First-principles data

According to GGA-PBEsol, the (001) surface plane of Ag3In8Ga (C2, No. 5) has a work function Φ of 4.20 eV. At the r²SCAN level, the (0001) surface plane of MgHfB4 (P6/mmm, No. 191) shows a work function Φ of 3.52 eV. At the r2SCAN+rVV10 level, the (114) surface of CsAu2 (Immm) shows a work function Φ of 2.85 eV. At the r²SCAN level, the (10-10) surface of Rh3Sn2Bi (P-62m) shows a work function Φ of 4.20 eV. According to r²SCAN, the (001) surface plane of YB2C2 (P4/mbm, No. 127) has a work function Φ of 3.29 eV. At the r²SCAN level, the (001) surface plane of Ta3Ru (P4/mmm, No. 123) shows a work function Φ of 3.32 eV. According to r²SCAN, the (10-10) surface plane of Hf2CN (P6_3/mmc, No. 194) has a work function Φ of 3.31 eV. At the r²SCAN level, the (114) surface plane of Li8Cr3Si6F6 (I4/mmm, No. 139) shows a work function Φ of 3.10 eV. According to r²SCAN, the (2-1-13) surface plane of Sc3ON (R-3, No. 148) has a work function Φ of 3.34 eV. According to r2SCAN+rVV10, the (10-12) surface plane of K2Cu3Se3 (P6_3/mcm, No. 193) has a work function Φ of 4.19 eV. According to r²SCAN, the (110) surface of Fe5IrB2 (Amm2) has a work function Φ of 5.00 eV. According to r2SCAN+rVV10, the (110) surface plane of CdIn (P4/mmm, No. 123) has a work function Φ of 4.21 eV.